Computed values

compound, space group, theory, m_e* [m0]
Ca6Co(CN2)2N3, P21212, r2SCAN meta-GGA, 0.78
KAsH, C2/m, r2SCAN meta-GGA, 0.44
Sr3CdF8, I4/mmm, r2SCAN meta-GGA, 0.62
BaYCuTe2S, Cmcm, r²SCAN+rVV10, 0.44
C6H14N4O6Zn, P-1, r²SCAN+rVV10, 3.30
Ti2PdPtGe2, Pm, r2SCAN meta-GGA, 1.70
C8H5NO3, P21/c, r²SCAN+rVV10, 5.20
Sr6As3N, P21/c, r²SCAN+rVV10, 0.21
ordered Mg0.5Zn0.5O, R-3m, r2SCAN meta-GGA, 0.31
Ra2MnBr6, P21/c, r²SCAN+U+rVV10, 3.30
CsRb(NO3)2, C2/c, r2SCAN meta-GGA, 2.30
C11H10N2O3, P21/m, r²SCAN+rVV10, 3.70
SbH2Cl6, C2/c, r²SCAN+rVV10, 22.00
Ba4TiRu3O12, R-3m, r2SCAN meta-GGA, 6.60
CaSn2P2, P63/mmc, r²SCAN+rVV10, 0.32
GdCrBr6, C2, r²SCAN+U+rVV10, 3.00